Calculated properties

MnSb2 [Pa-3]
functional: r²SCAN
formation energy per atom: -0.08 eV per atom

AgRbCl3 [I4/mmm]
functional: HSEsol
formation energy per atom: -1.13 eV per atom